First-principles data

crystal	symmetry	system	theory	remark	result
Ag4 Cu1 Ru1 Sc4	Cmmm	-	r²SCAN	doubtful: the cell and its end members may not have kept one structure	energy of mixing from Sc2RuAg2 and Sc2CuAg2 in the I4/mmm structure 7.357 meV/atom
Hf2AuC	R3m	on the lattice of Nb2AuC	PBEsol	-	resistivity at 300 K 35 μΩ cm
Ti3RuAl2N2	P3m1	-	PET-MAD-S 1.6 (machine-learned potential)	-	shear modulus (Hill average) 105.3 GPa; Young's modulus (Hill average) 253.6 GPa; elastic constant C11 255.2 GPa; elastic constant C12 55.32 GPa; elastic constant C13 93.90 GPa; elastic constant C33 304.9 GPa
Ca2 Pd1 Pt1	Fm3̄m	-	OFR2	doubtful	mean Fermi velocity 5.538 10⁵ m/s